Computed values

Task: estimate the v2-sregTM result for the point defect Zn_Al (site 5 of 5) in orthorhombic La2AuAl7 (space group C222) (1 in 21).
Answer: density of states N(E) averaged over approximately E_F ± 0.4 eV 0.306 states/eV per atom

Q: What does r²SCAN give for the point defect Al_Zn (8-fold site) in tetragonal Sc5CoZn4 (space group P4/mmm) (1 in 16)?
A: The density of states N(E) averaged over approximately E_F ± 0.4 eV is 0.651 states/eV per atom, the spin polarization near the Fermi level is 4.61 % and the largest local spin magnetic moment μ_spin is 1.419 Bohr magnetons.

Q: What does HSE06 give for the point defect Al_Co in orthorhombic Mn2CoB2 (space group Cmmm) (1 in 6)?
A: The density of states N(E) averaged over approximately E_F ± 0.4 eV is 0.211 states/eV per atom, the spin polarization near the Fermi level is 18.03 %, the net spin magnetic moment per cell is 47.2 Bohr magnetons and the largest local spin magnetic moment μ_spin is 3.541 Bohr magnetons.

Task: estimate the r²SCAN+SOC result for tetragonal MgHfPt14 (space group P4/mmm).
Answer: density of states N(E) averaged over approximately E_F ± 0.4 eV 0.954 states/eV per atom

Task: estimate the r²SCAN-L result for tetragonal ZrVMoGa4 (space group I-4m2).
Answer: density of states N(E) averaged over approximately E_F ± 0.4 eV 0.531 states/eV per atom and alloy formation enthalpy from the I4/mmm parent compounds ZrV2Ga4 and ZrMo2Ga4 -11.70 meV/atom

Q: What does revTPSS give for hexagonal Mg6In2Ga (space group P-62m) (remark: doubtful)?
A: The density of states N(E) averaged over approximately E_F ± 0.4 eV is 0.324 states/eV per atom.

Task: estimate the optB88-vdW result for monoclinic Fe3Pd3PtNi2 (space group Cm).
Answer: density of states N(E) averaged over approximately E_F ± 0.4 eV 0.902 states/eV per atom, spin polarization near the Fermi level -58.58 % and largest local spin magnetic moment μ_spin 3.129 Bohr magnetons

Task: estimate the HSE06 result for the neutral point defect Sn_Si (next to 3 Si and 1 Sn) in monoclinic Si5C2Sn3 (space group Cm) (30-atom cell).
Answer: density of states N(E) averaged over approximately E_F ± 0.4 eV 0.139 states/eV per atom

Q: What does MS-B86bl give for the neutral point defect N_i in tetragonal Sr2Cu4GeAs3 (space group P-4m2) (30-atom cell)?
A: The density of states N(E) averaged over approximately E_F ± 0.4 eV is 0.303 states/eV per atom.

Task: estimate the r²SCAN result for the point defect Ga_B in AlB2-type VB2 (1 in 16).
Answer: density of states N(E) averaged over approximately E_F ± 0.4 eV 0.387 states/eV per atom

Q: What does LAK give for sodium incorporated on the scandium sublattice in AlB2-type ScB2 (space group P6/mmm, no. 191) (1 in 8)?
A: The density of states N(E) averaged over approximately E_F ± 0.4 eV is 0.213 states/eV per atom.

Task: estimate the r²SCAN result for the neutral point defect N_i in tetragonal La8RhGe5 (space group I-4) (28-atom cell).
Answer: density of states N(E) averaged over approximately E_F ± 0.4 eV 0.412 states/eV per atom

Q: What does r²SCAN+SOC give for a neutral H interstitial in Al2AsSb (space group R-3m) (28-atom cell)?
A: The density of states N(E) averaged over approximately E_F ± 0.4 eV is 0.313 states/eV per atom.

Task: estimate the r²SCAN+D3(BJ) result for the neutral point defect Li_i in triclinic Hf2S2SeTe (space group P1) (24-atom cell).
Answer: density of states N(E) averaged over approximately E_F ± 0.4 eV 0.261 states/eV per atom

Task: estimate the LDA result for the neutral point defect Cu_i in orthorhombic MoVS3Se (space group Pmm2) (24-atom cell).
Answer: density of states N(E) averaged over approximately E_F ± 0.4 eV 0.440 states/eV per atom

Q: What does r²SCAN give for the point defect Hf_Zr in monoclinic ZrAl3 (space group C2/m) (1 in 8)?
A: The density of states N(E) averaged over approximately E_F ± 0.4 eV is 0.245 states/eV per atom.